Simulation summary

r²SCAN run on In3 Ir2 Ni1 Y3 (space group #189) finished: imaginary part of the interband dielectric function at 0.5 eV = 58, imaginary part of the interband dielectric function at 0.75 eV = 51, imaginary part of the interband dielectric function at 1 eV = 37, imaginary part of the interband dielectric function at 1.25 eV = 28, imaginary part of the interband dielectric function at 1.5 eV = 22, imaginary part of the interband dielectric function at 2 eV = 18
r²SCAN run on Ag1 Cu3 (space group #12) finished: imaginary part of the interband dielectric function at 3 eV = 6.1, imaginary part of the interband dielectric function at 5 eV = 5.4
r2SCAN+rVV10 run on Bi2Te3-type indium sesquitelluride finished: imaginary part of the interband dielectric function at 0.5 eV = 6.4, imaginary part of the interband dielectric function at 0.75 eV = 9.8, imaginary part of the interband dielectric function at 1 eV = 17, imaginary part of the interband dielectric function at 1.25 eV = 11, imaginary part of the interband dielectric function at 1.5 eV = 11, imaginary part of the interband dielectric function at 2 eV = 12
r²SCAN run on Ga1 Rh5 Y6 (space group #71) finished: imaginary part of the interband dielectric function at 3 eV = 9.4, imaginary part of the interband dielectric function at 5 eV = 9.8
r2SCAN+rVV10 run on La3 P2 Te1 (space group #164) finished: imaginary part of the interband dielectric function at 3 eV = 7.6, imaginary part of the interband dielectric function at 5 eV = 8.0
r2SCAN+rVV10 run on O2 S2 Sb3 (space group #12) finished: imaginary part of the interband dielectric function at 0.5 eV = 4.2, imaginary part of the interband dielectric function at 0.75 eV = 3.7, imaginary part of the interband dielectric function at 1 eV = 4.9, imaginary part of the interband dielectric function at 1.25 eV = 4.8, imaginary part of the interband dielectric function at 1.5 eV = 3.9, imaginary part of the interband dielectric function at 2 eV = 4.1
r²SCAN run on Ni1 P1 Pt1 (space group #11) finished: imaginary part of the interband dielectric function at 0.5 eV = 57, imaginary part of the interband dielectric function at 0.75 eV = 50, imaginary part of the interband dielectric function at 1 eV = 30, imaginary part of the interband dielectric function at 1.25 eV = 25, imaginary part of the interband dielectric function at 1.5 eV = 20, imaginary part of the interband dielectric function at 2 eV = 15
r²SCAN run on Al4 Ca1 Sr1 (space group #216) finished: imaginary part of the interband dielectric function at 3 eV = 11, imaginary part of the interband dielectric function at 5 eV = 4.5
r2SCAN+rVV10 run on As1 In1 Y2 (space group #166) finished: imaginary part of the interband dielectric function at 0.5 eV = 11, imaginary part of the interband dielectric function at 0.75 eV = 11, imaginary part of the interband dielectric function at 1 eV = 15, imaginary part of the interband dielectric function at 1.25 eV = 12, imaginary part of the interband dielectric function at 1.5 eV = 9.1, imaginary part of the interband dielectric function at 2 eV = 13
r²SCAN run on CaPt4Ga2 (space group P42/mnm) finished: imaginary part of the interband dielectric function at 0.5 eV = 32, imaginary part of the interband dielectric function at 0.75 eV = 20, imaginary part of the interband dielectric function at 1 eV = 19, imaginary part of the interband dielectric function at 1.25 eV = 22, imaginary part of the interband dielectric function at 1.5 eV = 19, imaginary part of the interband dielectric function at 2 eV = 20
r²SCAN run on Hf6 Nb1 Zn5 (space group #71) finished: imaginary part of the interband dielectric function at 3 eV = 18, imaginary part of the interband dielectric function at 5 eV = 7.0
r²SCAN run on Ni1 Pd1 Si1 (space group #189) finished: imaginary part of the interband dielectric function at 3 eV = 14, imaginary part of the interband dielectric function at 5 eV = 7.4
r²SCAN run on Ag2 Au1 Zn2 (space group #12) finished: imaginary part of the interband dielectric function at 0.5 eV = 91, imaginary part of the interband dielectric function at 0.75 eV = 45, imaginary part of the interband dielectric function at 1 eV = 25, imaginary part of the interband dielectric function at 1.25 eV = 18, imaginary part of the interband dielectric function at 1.5 eV = 13, imaginary part of the interband dielectric function at 2 eV = 7.0
r²SCAN run on Pt5AlP (space group P4/mmm) finished: imaginary part of the interband dielectric function at 0.5 eV = 11, imaginary part of the interband dielectric function at 0.75 eV = 18, imaginary part of the interband dielectric function at 1 eV = 21, imaginary part of the interband dielectric function at 1.25 eV = 30, imaginary part of the interband dielectric function at 1.5 eV = 42, imaginary part of the interband dielectric function at 2 eV = 35
r²SCAN run on CuAl2 (space group I4/mmm) finished: imaginary part of the interband dielectric function at 3 eV = 12, imaginary part of the interband dielectric function at 5 eV = 4.8
r²SCAN run on Nb1 Zn7 (space group #225) finished: imaginary part of the interband dielectric function at 3 eV = 30, imaginary part of the interband dielectric function at 5 eV = 6.8